Simulation summary

1. Co2TiGe in Fm-3m, (110) surface: DFT (r2SCAN) E_surf 2.20 J m-2
2. SrLa2Se4 in I-42d, (1 0 0) facet, alternative slab cut: DFT (r2SCAN) (remark: may be polar) E_surf 0.84 J m-2
3. PtIn in C2/m, (1 0 -1) facet: DFT (r2SCAN) E_surf 1.19 J m-2
4. AgTe3 in Im-3m, (1 0 0) facet: r2SCAN+rVV10 E_surf 0.37 J m-2
5. Hf2Ga in I4/mcm, (001) surface: DFT (r2SCAN) E_surf 2.07 J m-2
6. Rb3DyO3 in C2/m, (0 0 1) facet: r2SCAN+rVV10 E_surf 0.45 J m-2
7. Bi2MnScO6 in C2/c, (101) surface: DFT (r2SCAN) E_surf 0.89 J m-2
8. Pd4TlAs3 in Imm2, (1 1 2) facet: DFT (r2SCAN) E_surf 0.70 J m-2
9. LiPrSb in Pnma, (0 0 1) facet: DFT (r2SCAN) (remark: perhaps lowered by a distortion) E_surf 0.77 J m-2
10. MnP-type NiGe, (1 0 1) facet, non-spin-polarized: DFT (r2SCAN) E_surf 1.50 J m-2
11. Ga2SbAs in I-42d, (116) surface: DFT (r2SCAN) E_surf 0.73 J m-2
12. defect chalcopyrite CdGa2Te4 in I-4, (1 1 0) facet: r2SCAN+rVV10 (remark: may be polar) E_surf 0.54 J m-2
13. K2TeI6 in P21/c, (0 0 1) facet: r2SCAN+rVV10 E_surf 0.22 J m-2
14. TbPO4 in P21/c, (0 0 1) facet: DFT (r2SCAN) E_surf 0.77 J m-2
15. Ag2MnGeS4 in I-4, (1 1 0) facet: DFT (r2SCAN) E_surf 0.63 J m-2
16. AuInI4 in I-4, (1 1 0) facet: r2SCAN+rVV10 E_surf 0.19 J m-2